formula; case; theory; remark; segregation energy from a substitutional site in bulk Mo (negative if bound) [eV]
F at the Σ11 (332) symmetric tilt grain boundary about [1-10] in bcc Mo; most favorable interstitial site, 1 solute per 0.93 nm² of boundary; DFT-r2SCAN; this method missed its lab check; -2.44